Simulation summary

Zn dissolved interstitially in a-SiCN:H with 39% H, midgap Fermi level by PBEsol on r²SCAN geometries (remark: not checked against measurements; the glass is a bond-switching model; no lower charge was tried) → lowest-energy charge state 0.00 e
the aqueous cleavage of the Si-N bond of Si(NHSiH3)3-NH2 (a cluster model of silicon nitride) by HF, 3 further explicit waters, etchant at 1 mol/L, associative path by ωB97M-V/SMD//B3LYP-D4 (remark: this method missed its lab check; ωB97M-V's Si-N barriers are far below those from measured etch rates) → gas-phase electronic contribution to the activation free energy at 25 °C 10.4 kJ/mol, continuum solvation contribution to ΔG‡ at 25 °C 28.5 kJ/mol, ΔZPVE term in ΔG‡ (25 °C) -11.8 kJ/mol, thermal enthalpy contribution to ΔG‡ at 25 °C 3.9 kJ/mol, entropic contribution (−TΔS‡) to the Gibbs free energy of activation at 25 °C -9.9 kJ/mol
amorphous mixed oxide of indium, gallium and zinc in the atomic proportions 1:2:1, O atom (bonded to 1 In, 1 Ga and 1 Zn; 2.81 Å from the defect) at an O vacancy holding one H (charge -1; as H on metal; the missing O was bonded to 1 In, 2 Ga and 1 Zn; nearest metals Zn at 1.8 Å, In at 2.2 Å, Ga at 2.4 Å, Ga at 3.1 Å and Zn at 3.4 Å) by LAK on r²SCAN geometries (remark: such values missed their lab check; a learned potential made the glass; it may ionize in a larger cell; metals trap two of the electrons, and in HSE06 such forms are almost never as stable as charge +1) → ¹⁷O QCC (C_Q) 4.72 MHz
V2B3 in No. 63, r2SCAN-optimized geometry with lattice parameters c < a < b by HSE06 + Boltzmann transport with a constant relaxation time (remark: the same calculation in r2SCAN missed its lab check on Hall coefficients for a constant mean free path; the mean Hall coefficient's sign depends on the scattering that is assumed) → weak-field ordinary Hall coefficient at 295 K with the magnetic field along the a axis -0.417 ×10⁻¹⁰ m³/C, ordinary Hall coefficient R0 at 295 K in a weak field parallel to b (negative for electron-like carriers) 0.060 ×10⁻¹⁰ m³/C, weak-field ordinary Hall constant at 295 K for a c-axis field (positive if hole-like) -0.589 ×10⁻¹⁰ m³/C, ordinary RH at 295 K (low-field limit, directional average, negative if electron-like) -0.315 ×10⁻¹⁰ m³/C
amorphous mixed oxide of indium, gallium and zinc in the atomic proportions 1:1:4, Zn atom (bonded to 3 O; to 4 O without the defect; 3.33 Å from the defect) at an O vacancy holding one H (charge +1; as H on metal; the missing O was bonded to 4 Zn; nearest metals Zn at 2.1 Å, Zn at 2.3 Å, Zn at 2.4 Å, Zn at 2.6 Å and Zn at 3.3 Å) by LAK on r²SCAN geometries (remark: such values missed their lab check; a learned potential made the glass; includes a lasting rearrangement of the glass) → ⁶⁷Zn NMR quadrupolar coupling parameter C_Q 51.2 MHz
cod adsorbed on Si-terminated PtSi(011) (axes b < a < c), cod: 1,5-cyclooctadiene by detailed balance with unit sticking on optB88-vdW//rev-vdW-DF2 (remark: the same calculation in rev-vdW-DF2 missed its lab check on binding energies) → log10 k_des (s⁻¹) at 200 °C -2.1, log10 k_des (s⁻¹) at 300 °C 1.5, log10 k_des (s⁻¹) at 400 °C 3.9
breakdown of Ir(C2H4)(CO)3 already adsorbed on iridium (111) into Ir(CO)3* and C2H4* by RPBE//rev-vdW-DF2 (remark: this method puts whole depositions too far uphill; a ligand is bound by another atom than usual) → ΔrE for separately adsorbed species -0.28 eV
bare C54-TiSi2(001), reaction BuSH → C4H9S* + H* (by C-H scission; BuSH = butanethiol), 1.57 nm² cell by optB88-vdW//r²SCAN+rVV10 (remark: not checked against measurements; other bonds change too; the slab has a lower form) → reaction energy to the adsorbed products, relative to the separated reactants -0.64 eV
amorphous In-Ga-Zn oxide (In:Ga:Zn = 1:3:6), O atom (bonded to 1 In, 1 Ga and 1 Zn; 2.75 Å from the defect) at interstitial H (charge -1; as H on metal; nearest metals Ga at 1.6 Å, In at 2.4 Å, Zn at 2.9 Å, Ga at 2.9 Å and Ga at 3.0 Å) by HSE06 on r²SCAN geometries (remark: such values missed their lab check; a learned potential made the glass; usually not the lowest form at this charge) → ¹⁷O QCC (C_Q) 5.43 MHz
NH3-assisted Si-Ge hydrolysis step in aqueous etching of SiGe (modeled by the Si(GeH3)(OH)2-GeH3 cluster), 3 additional explicit water molecules, 1 M etchant, associative pathway, not the lowest path found by ωB97M-V/C-PCM//B3LYP-D4 (remark: this method missed its lab check; ωB97M-V's barriers for Ge and SiGe are far above those from measured etch rates) → ΔG‡(25 °C, largest rise from reactants or any earlier minimum) 62.9 kJ/mol
sublimation Zn2(C11H17)2(s) → Zn2(C11H17)2(g) (C11H17 has SMILES CCc1c(C)c(C)[c-](C)c1C), P-1 molecular crystal with 2 formula units in the primitive unit cell by PBE0-D4//rev-vdW-DF2 (remark: the same calculation in rev-vdW-DF2 missed its lab check on differences between like compounds) → static sublimation energy without vibrational contributions 122.1 kJ/mol, sublimation enthalpy at 298 K, estimated as the static lattice energy magnitude minus 2RT 117.2 kJ/mol, van der Waals (D4) contribution to the static-lattice sublimation energy 147.5 kJ/mol
Ni in Fm-3m, solute Cd on the (111) surface, unreconstructed, with the B step (close-packed, with a triangular microfacet), on the vicinal (332) surface with terraces 11.3 Å wide, one Cd per 7.3 Å of step, with Cd in place of a top-layer Ni atom in the terrace's middle by r²SCAN+rVV10 on rescaled PBEsol geometries → magnetic moment on the Cd atom 0.0 μ_B
[Ge(C4H4O6)(OH)2(H2O)](aq), trigonal bipyramidal, singlet, ligand bound by 1 alcohol O and 1 carboxyl O, protonated at alcohol O and carboxyl O; ligand, in any protonation state: L-tartrate by ωB97M-V/SMD//B3LYP-D4 with no outer waters → E_HOMO -10.430 eV, LUMO eigenvalue (state may have diffuse character) 0.441 eV, solvation energy from a continuum solvent model -215.0 kJ/mol, molecular electric dipole moment 17.22 D
3C-SiC in F-43m, Be on C's site by G0W0@r²SCAN + r²SCAN relaxation energies (remark: an unsure finite-size correction; a charge may not be stable; not converged with the cell's size; not checked against measurements) → (4+/3+) defect level above the top of the valence band 0.77 eV, (3+/2+) defect level above the top of the valence band 0.95 eV
Ba5Sn3 in I4/mcm, r2SCAN structure by LAK (remark: its Fermi surface is small, so slight doping could change this greatly) → average Fermi velocity 2.49 ×10⁵ m/s
atomic H adsorbed on GaAs(100)-(2×2), ending in As-S pairs, coverage 0.78 per nm² by ωB97M-V//r²SCAN+rVV10 (remark: not checked against measurements; a bond of the surface opens) → binding energy to the surface (negative if bound) -2.01 eV, binding energy relative to ½ H2 (negative = more stable than ½ H2) 0.34 eV
osmium (Os) in No. 194, free-standing 1.5 nm diameter [0001] nanowire, periodic cell containing 54 atoms by PBEsol on rescaled r²SCAN geometries (remark: not checked against measurements) → excess energy with respect to bulk at 0 K 1.003 eV per atom, surface excess energy based on nominal area at 0 K 4.31 J m-2
isolated Mo atom on a suspended pristine 1T-PtS2 monolayer by r²SCAN+rVV10 (remark: this method missed its lab check) → E_ads at the most favorable site, referenced to the isolated atom, positive for binding 4.12 eV, relative energy of the permeation transition state (reference: isolated atom) -1.92 eV, energy at the most stable site relative to bulk Mo 1.88 eV, relative energy of the pass-through transition state (zero: Mo atom in its bulk) 4.07 eV
the aqueous cleavage of the Si-N bond of Si(NH2)2F-NHSiH3 (a cluster model of silicon nitride) by H3PO4, 3 further explicit waters, etchant at 1 mol/L, associative path by LC-ωPBE-D3(BJ)/SMD//B3LYP-D4 (remark: this method missed its lab check) → ΔG of the reactant complex vs. separated reactants (25 °C) 5.5 kJ/mol, ΔG_TS1 relative to the sum of the isolated reactants (Si–O bond making, T = 25 °C) 6.5 kJ/mol, ΔG of the first intermediate (adduct) vs. separated reactants at 25 °C -39.7 kJ/mol, Gibbs free energy of TS2 (2 H transfers) relative to the separated reactants at 25 °C -24.3 kJ/mol, Gibbs free energy of the second intermediate (adduct) relative to the separated reactants at 25 °C -60.9 kJ/mol, free energy of the Si–O bond-forming transition state TS3 relative to the isolated reactants at 25 °C -37.9 kJ/mol
F–Zr pair (neutral atoms, isolated), lowest-energy state found, separate α and β spatial orbitals by scalar-relativistic PBE0 (remark: unlike r2SCAN's) → number of excess majority-spin electrons at a distance of 1.2 Å 1, number of excess majority-spin electrons at a distance of 1.5 Å 1, number of excess majority-spin electrons at a distance of 1.6 Å 1
diamond cubic silicon, Te-vacancy complex, charge +1, spin 1/2, about Cs symmetry, nucleus: Te with 3 Si at 2.59 to 2.60 Å, part of the defect, 3.74 Å from the atom with the most spin by r²SCAN on HSE06 geometries (remark: the isotropic part lacks core polarization; in a test radical the isotropic part was over 25% off the all-electron value) → isotropic ¹²⁵Te hyperfine coupling a -168 MHz, axial ¹²⁵Te hyperfine coupling b (A∥ = a + 2b) 8.13 MHz
amorphous mixed oxide of indium, gallium and zinc in the atomic proportions 5:1:3, In atom (bonded to 5 O; 3.44 Å from the defect) at an O vacancy holding one H (charge +1; as H on metal; the missing O was bonded to 3 In and 1 Zn; nearest metals In at 2.0 Å, In at 2.2 Å, Zn at 2.2 Å, In at 2.7 Å and In at 3.5 Å) by HSE06 on r²SCAN geometries (remark: such values missed their lab check, which had only other elements; a learned potential made the glass) → QCC C_Q for In-115 -124 MHz
amorphous Si3N4 with 4.3 NH2 and 4.3 NH per 100 Å² of surface, reaction [CHO2]* + Mo(CO)6 → [CHO2]Mo(CO)5* + CO at a full inhibitor layer of HCOOH (bound by HCOOH + NH2* → CHO2* + NH3; 4.3 per nm²), less one molecule per cell,, 1.16 nm² supercell, gas pressure 10 Pa by transition-state theory on optB88-vdW//r²SCAN+rVV10 (remark: not checked against measurements; its edge-sharing tetrahedra may be unusually reactive; one patch of a glass that a learned potential made; the slab has a lower form; with estimated vibrations) → log10 of the net rate per site in s⁻¹ at 150 °C, ignoring competing reactions -5.6, log10 of the net rate per site in s⁻¹ at 250 °C, ignoring competing reactions -4.4, log10 of the net rate per site in s⁻¹ at 350 °C, ignoring competing reactions -3.6
freestanding HfO2 membrane with (101) faces and 8 cation layers, derived from the polar oIII polymorph (Pca2_1), c-axis polarization, per 36 Å² cell: 1 extra F⁻ on the positive side, 1 extra H⁺ on the negative side by HSE06 on r²SCAN+rVV10 geometries (remark: this method missed its lab check; sensitive to the arrangement of H; the k-mesh can miss a band edge) → ionization energy from the bulk VBM at the positive polar surface 7.80 eV, ionization energy (IE) from the bulk VBM at the face with negative polarization charge 6.81 eV